RbTlF4 (Pbcm) by r2SCAN -> largest linear electro-optic coefficient 0.00 pm/V, maximum n³r 0.00 pm/V, highest n³r normalized by the relative permittivity in the field direction 0.00 pm/V
monoclinic Rb2KYF6, p-type carriers by HSE06 + spin-orbit coupling (remark: The holes are so heavy that they may hop rather than move in bands, which the calculation assumes) -> thermopower S with 1e+18 carriers/cm³ at 600 K 912 uV/K, thermopower S with 1e+19 carriers/cm³ at 600 K 714 uV/K, thermopower S with 1e+20 carriers/cm³ at 600 K 516 uV/K, thermopower S with 1e+21 carriers/cm³ at 600 K 319 uV/K
La2MoO6 (I-42m) by r2SCAN -> powder SHG coefficient 0.51 pm/V, max. d_SHG (all polarizations parallel) 0.70 pm/V, Miller coefficient 0.022 pm/V
hardystonite (Ca2ZnSi2O7) by r2SCAN (remark: signs depend on the cell's orientation) -> linear electrooptic coefficient r41 (electronic only) 0.03 pm/V, linear electrooptic coefficient r63 (electronic only) 0.03 pm/V